Calculated properties

When a surface Ru atom (bonded to 9 Ru, and to C and Si of the adsorbate; 0.2 Å above the adsorbate-free surface's top heavy atom) beside reacted SiMe3F (split into C2H6FSi (on Ru) and CH3 (on Ru)) on clean Ru(0001) (coverage 0.99 per nm²) is calculated with r²SCAN+rVV10 (remark: other products may be lower), the shortest bond length Ru-Ru is 2.67 Å, the longest bond length Ru-Ru is 2.78 Å, the bond length Ru-C (to the adsorbate) is 2.17 Å and the bond length Ru-Si (to the adsorbate) is 2.43 Å.